1. Ba$_{2}$Bi$_{2}$O$_{2}$Se$_{3}$ (C2/m), p-type transport: HSE06+SOC Seebeck coefficient S at T = 900 K and doping concentration 1e+18 cm⁻³ 658 uV/K, Seebeck coefficient S at T = 900 K and doping concentration 1e+19 cm⁻³ 461 uV/K, Seebeck coefficient S at T = 900 K and doping concentration 1e+20 cm⁻³ 268 uV/K, Seebeck coefficient S at T = 900 K and doping concentration 1e+21 cm⁻³ 100 uV/K
2. C2H5N3OS (P21/c): r2SCAN+rVV10 maximum phonon frequency 3541 cm-1, zone-center wavenumber ν$_{LO}$ of the highest longitudinal mode 3541 cm-1, mean vibrational frequency 1092 cm-1, T$_{D}$ derived from the average phonon frequency 2094 K, widest phononic band gap 1324 cm-1, zero-point vibrational energy (ZPVE) 203.0 meV per atom
3. magnesium hafnate (MgHfO$_{3}$) (R3c), CB electrons: r2SCAN+SOC Seebeck coefficient S at T = 900 K and doping concentration 1e+18 cm⁻³ -860 uV/K, Seebeck coefficient S at T = 900 K and doping concentration 1e+19 cm⁻³ -661 uV/K, Seebeck coefficient S at T = 900 K and doping concentration 1e+20 cm⁻³ -463 uV/K, Seebeck coefficient S at T = 900 K and doping concentration 1e+21 cm⁻³ -265 uV/K
4. Mg$_{2}$CoV$_{2}$O$_{8}$ (Cmce), 300 K: r2SCAN+U lattice thermal conductivity κ$_{L}$ of an individual 100 nm crystallite along the a axis 5.8 W m⁻¹ K⁻¹, intragrain lattice thermal conductivity along b for a grain size of 100 nm 4.3 W m⁻¹ K⁻¹, κ$_{L}$ along c in a single 100 nm grain 5.2 W m⁻¹ K⁻¹
5. NaSmSe$_{2}$ (R$\bar{3}$m), 300 K: r2SCAN+rVV10 lattice thermal conductivity along the a axis 4.6 W m⁻¹ K⁻¹, b-axis lattice thermal conductivity 4.6 W m⁻¹ K⁻¹, κ$_{lat}$ (c axis) 1.6 W m⁻¹ K⁻¹
6. alpha-La$_{2}$W$_{2}$O$_{9}$: r²SCAN root-mean-square displacement of La along one axis at 298 K 0.081 Å, root-mean-square displacement of W along one axis at 298 K 0.066 Å, root-mean-square displacement of O along one axis at 298 K 0.096 Å
7. HfCu$_{2}$P$_{2}$ (P$\bar{3}$m1): r²SCAN electrical resistivity at 300 K 25 micro-ohm cm
8. AgGa2AsSe2 (I-4m2), at 300 K: r2SCAN+rVV10 frequency below which phonons contribute 50% of κ$_{L}$ in 100 nm grains 66 cm-1, frequency below which phonons contribute 90% of κ$_{L}$ in 100 nm grains 172 cm-1
9. parakeldyshite (Na$_{2}$ZrSi$_{2}$O$_{7}$), p-type transport: r2SCAN+SOC Seebeck coefficient S at T = 900 K and doping concentration 1e+18 cm⁻³ 793 uV/K, Seebeck coefficient S at T = 900 K and doping concentration 1e+19 cm⁻³ 594 uV/K, Seebeck coefficient S at T = 900 K and doping concentration 1e+20 cm⁻³ 396 uV/K, Seebeck coefficient S at T = 900 K and doping concentration 1e+21 cm⁻³ 202 uV/K
10. B1 dysprosium arsenide: r²SCAN ΔH$_{f}$ -1.8 eV atom⁻¹; vs experiment: formation enthalpy -78.1 kcal/mol (NaCl structure)
11. lead dioxide (PbO$_{2}$) (Pnma): r2SCAN+SOC (remark: The undoped crystal's own electrons and holes change the coefficient by 10 μV/K or more up to 10²¹ per cm³ at 300 K, up to 10²¹ at 600 K and up to 10²¹ at 900 K, and the second set's often at heavier doping and lower temperature too. Those values, of which some even have their sign reversed, hang on the overlap, and on giving electrons and holes the same relaxation time. r2SCAN can close a real gap. HSE06 gives these bands a gap of 0.50 eV) intrinsic conductivity normalised by the relaxation time τ at 300 K 3.2 ×10¹⁸ per Ω m s, intrinsic conductivity normalised by the relaxation time τ at 600 K 6.4 ×10¹⁸ per Ω m s, intrinsic conductivity normalised by the relaxation time τ at 900 K 10 ×10¹⁸ per Ω m s
12. silver dichromate (Ag$_{2}$Cr$_{2}$O$_{7}$) (P$\bar{1}$), p-type transport: r2SCAN+SOC (remark: The undoped crystal's own electrons and holes change the coefficient by 10 μV/K or more up to 10¹⁸ per cm³ at 900 K, and the second set's often at heavier doping and lower temperature too. Those values hang on the gap, and on giving electrons and holes the same relaxation time. r2SCAN usually makes a gap too narrow. HSE06 gives these bands a gap of 2.42 eV) Seebeck coefficient S at T = 900 K and doping concentration 1e+18 cm⁻³ 722 uV/K, Seebeck coefficient S at T = 900 K and doping concentration 1e+19 cm⁻³ 602 uV/K, Seebeck coefficient S at T = 900 K and doping concentration 1e+20 cm⁻³ 404 uV/K, Seebeck coefficient S at T = 900 K and doping concentration 1e+21 cm⁻³ 208 uV/K